Al2TeS5 in P1
functional: an optimally tuned hybrid with spin-orbit coupling
calculated bandgap energy: 3.25 eV

Cu2HgSnTe3S in Cm
functional: r²SCAN+rVV10
atomic volume: 27.4 Å³ per atom

trigonal K₃I₂Br in P-3m1
functional: r²SCAN+rVV10
G-modulus: 8 GPa
E-modulus: 20 GPa

rhombohedral MgCrTi(PO₄)₃ in R3c
functional: r²SCAN+U
calculated min. direct gap: 2.50 eV